{"compound": "bare (110) face of RuAl", "system": "S atom (bonded to 2 O, and to 2 Ru of the surface) of intact adsorbed SO2, adsorbed at an areal density of 1.00/nm²", "method": "r²SCAN ΔSCF on r²SCAN+rVV10 geometries", "remark": "its lab check passed, but had no case like this", "S 2p3/2 core-level binding energy (CLBE, Fermi-level reference, aligned to one measured peak) [eV]": 164.95}